Compound & Symmetry & Method & Result \\
\hline
BaSrCu & I4mm & r2SCAN+rVV10 & electronic density of states near the Fermi level (within about 0.2 eV) 0.971 states/eV per atom; mean Fermi velocity ⟨v$_{F}$⟩ 3.640 10⁵ m/s \\
Sr$_{2}$AuSb & P4/mmm & GAM & electronic density of states near the Fermi level (within about 0.2 eV) 0.362 states/eV per atom; mean Fermi velocity ⟨v$_{F}$⟩ 6.085 10⁵ m/s; Hill-averaged shear modulus G$_{H}$ 17.74 GPa; Young's modulus (Voigt–Reuss–Hill average) 44.57 GPa; relative energy E$_{rel}$ (reference: Fm-3m structure) 62.57 meV/atom; Poisson's ratio ν$_{H}$ in the Hill approximation 0.256 \\